Computed values

AlBr3 adsorbed on α-cristobalite SiO2(101) with 4.9 single silanols per nm², coverage 0.61 per nm², intact
functional: r²SCAN+rVV10
remark: this method missed its lab check; counts from the monomer, though the vapour can be largely dimers
adsorption energy (negative if bound): -1.69 eV

reaction of adsorbed cyclo[C(CHC)CHCHCHCHCH] with adsorbed O to adsorbed cyclo[C(CC)CHCHCHCHCH] and OH on Mo(111)
functional: rev-vdW-DF2
C-H distance in the transition state (breaking bond): 1.52 Å
H-O distance in the transition state (forming bond): 1.29 Å
magnitude of the transition state's imaginary frequency (rigid slab): 1620 cm-1
net Bader charge on the adsorbate in the transition state: -2.85 e
zero-point correction to the forward barrier: -0.23 eV